* LiCdP (#186): DFT-PBEsol (remark: without LO-TO splitting) highest zone-center phonon frequency 326 cm⁻¹
* CaZr2Ir2 (#139), under biaxial strain of +3% in the (001) plane: hybrid DFT (HSE06) (remark: without LO-TO splitting) highest zone-center phonon frequency 234 cm⁻¹